Calculated properties

SiO₂ with an amorphous structure, reaction Si-O + HBr → Si-Br + H-O of one molecule with one Si-O bond, for one representative 1.6 Å Si–O bond, attacked Si coordinated by 4 O, leaving O by 2 Si, Si–O–Si angle 165° by PBE0-D3(BJ) on r²SCAN+rVV10 geometries (remark: a learned potential made the glass) => calculated electronic gap of the cell at k = 0 before the gas molecule enters 8.24 eV, calculated Γ–Γ gap of the periodic cell at the reactant-complex geometry 7.09 eV
amorphous SiBCN network in which 8% of the atoms are hydrogen (simulation cell Si₂₈B₂₄N₅₄C₈H₁₀), reaction B-N + HF → B-F + H-N of one molecule with one B-N bond, at one 1.44 Å bond picked for a low transition state, with the attacked B bonded to 3 N, and the leaving N to 1 H, 1 B and 1 Si at angles of 116° and 118° to the bond by r²SCAN+rVV10 (remark: the glass is a bond-switching model; this glass's gap and easiest reactions may be those of defects) => calculated electronic gap of the cell at k = 0 before the gas molecule enters 2.25 eV, calculated Γ–Γ gap of the periodic cell at the reactant-complex geometry 2.23 eV
amorphous silicon oxycarbide with 9% C and no H (modelled as Si42C10O64), reaction Si-O + H2 → Si-H + H-O of one molecule with one Si-O bond, at one 1.61 Å bond picked as typical, with the attacked Si bonded to 4 O, and the leaving O to 2 Si at an angle of 129° to the bond by PBE0-D3(BJ) on r²SCAN+rVV10 geometries (remark: the glass is a bond-switching model) => calculated electronic gap of the cell at k = 0 before the gas molecule enters 6.84 eV, calculated Γ–Γ gap of the periodic cell at the reactant-complex geometry 6.83 eV
OH-containing amorphous SiO₂ (OH/Si molar ratio 1/6, cell composition Si₃₆O₇₅H₆), reaction Si-OH + H2O → Si-OH + H2O of one molecule with one Si-OH bond, attack at Si with 4 O nearest neighbors, breaking a typical 1.62 Å bond to O, which has 1 H and 1 Si as neighbors and a bond angle of 118° by PBE0-D3(BJ) on r²SCAN+rVV10 geometries (remark: the glass is a bond-switching model) => calculated electronic gap of the cell at k = 0 before the gas molecule enters 8.20 eV, calculated Γ–Γ gap of the periodic cell at the reactant-complex geometry 7.92 eV, calculated Γ-point electronic gap of the cell in the reaction's final state 8.19 eV